DFT-PBEsol gives arsenopyrite-type iridium dinitride (under biaxial strain of +2.4% in the (010) plane, other dimensions fixed) a wavenumber of the lowest-lying optical phonon at the Brillouin zone centre (negative if imaginary) of 165.5 cm^-1.